Calculated properties

compound & space group & system & theory & remark & result \\
\hline
AmCl$_{3}$ (0001) surface & P6$_{3}$/m, No. 176 & film 6.2 angstroms in thickness & LDA+U & doubtful & density of states N(E) averaged over approximately E$_{F}$ ± 0.2 eV 0.469 states/eV per atom; spin polarisation in the vicinity of the Fermi level 99.89 % \\
Ru2RhPt & P4mm & (110) surface, 7.6 Å film & DFT-r2SCAN & - & E$_{vac}$ − E$_{F}$ 5.13 eV \\
Ag$_{2}$GaBO$_{4}$ & I-4, No. 82 & - & DFT-HSE06 & - & calculated largest energy gap near the Fermi level 2.070 eV; calculated HOMO-LUMO gap 2.070 eV \\
Mg7InSn2 & I4/mmm & (100) surface, 9.6 Å film & r2SCAN+D3(BJ) & - & E$_{vac}$ − E$_{F}$ 3.60 eV \\